Calculated properties

Crystal	Symmetry	Case	Method	Remark	Volume per atom [Å³/atom]
SnPbGe$_{2}$	Pmm2	-2.4% biaxial strain in the (100) plane	DFT (r2SCAN)	-	29
Sr2HfGeO6	Fm-3m	-	DFT (PBEsol)	-	12
CdZn$_{3}$	Pmm2	-	DFT (PBEsol)	doubtful: it relaxed to a cell whose proportions differ from the given one's by over 8%	15
In$_{3}$GaSe$_{4}$	Cm	+1.2% uniaxial strain along [010]	r2SCAN+D3(BJ)-ATM	-	29
MnFe3N	P4/mmm	-	DFT (PBEsol)	-	10
Sr2TiSnO6	P4/mmm	at 4 GPa	PET-OMAD-S (machine-learned potential)	-	12
CoPd	P-6m2	-	revTPSS	-	13
LiMn$_{2}$N$_{2}$F$_{2}$	Cm	-	DFT (PBE)	not the ground state	12